Computed values

Ti4InAlC2 (P-6m2), B substituting for C, 1 in 8 by GGA-PBE => electronic density of states near the Fermi level (within about 0.4 eV) 0.397 states/eV per atom
VTaC2 (R-3m) by GGA-PBE => electronic density of states near the Fermi level (within about 0.4 eV) 0.436 states/eV per atom
Be5Fe2Al4 (C2/m) by rSCAN => electronic density of states near the Fermi level (within about 0.4 eV) 0.354 states/eV per atom
Mg3CdPb2O8 (R-3m) by PBE+D3(BJ) (remark: doubtful) => electronic density of states near the Fermi level (within about 0.4 eV) 0.035 states/eV per atom
alpha-SnO, Va_O[0], under -0.75% of biaxial strain in the (001) plane, 32-atom cell by optB88-vdW => electronic density of states near the Fermi level (within about 0.4 eV) 0.052 states/eV per atom
Hf2TaNbC4 (P2/m), Ta_Nb[0], 32-atom cell by GGA-PBE => electronic density of states near the Fermi level (within about 0.4 eV) 0.286 states/eV per atom
ordered Ta0.5Nb0.5C (P-6m2), S_C (next to 3 Nb and 2 Ta), 1 in 16 by GGA-PBE => electronic density of states near the Fermi level (within about 0.4 eV) 0.431 states/eV per atom
ZnMn2Se4 (Fd-3m) by r²SCAN => electronic density of states near the Fermi level (within about 0.4 eV) 0.330 states/eV per atom, spin polarization near EF 95.82 %, maximum site-projected spin moment 3.928 μ_B
maslovite (PtBiTe), W_Bi, 12.5% W by r2SCAN+rVV10 => electronic density of states near the Fermi level (within about 0.4 eV) 0.460 states/eV per atom
HfZr4C2N3 (Cm), neutral Zr vacancy (site 3 of 4), 30-atom cell by r²SCAN => electronic density of states near the Fermi level (within about 0.4 eV) 0.203 states/eV per atom
MoP (P3m1), Te_P, under -0.8% of biaxial strain in the (0001) plane, 1 in 18 by GGA-PBE => electronic density of states near the Fermi level (within about 0.4 eV) 0.387 states/eV per atom
ScTaB4 (Pmmm) by DFT-LDA => electronic density of states near the Fermi level (within about 0.4 eV) 0.117 states/eV per atom
Hf2CSi (Imm2), O substituting for C, 1 in 8 by GGA-PBEsol => electronic density of states near the Fermi level (within about 0.4 eV) 0.604 states/eV per atom
MoIr3 (Pm-3m), Va_Ir[0], 32-atom cell by GGA-PBEsol => electronic density of states near the Fermi level (within about 0.4 eV) 0.769 states/eV per atom
MnFeNi (P3m1) by GGA-PBEsol => electronic density of states near the Fermi level (within about 0.4 eV) 1.395 states/eV per atom
TaNbCr4 (P63mc) by GGA-PBEsol => electronic density of states near the Fermi level (within about 0.4 eV) 1.005 states/eV per atom, enthalpy of mixing ΔH_mix from the P63/mmc end members TaCr2 and NbCr2 0.054 meV atom⁻¹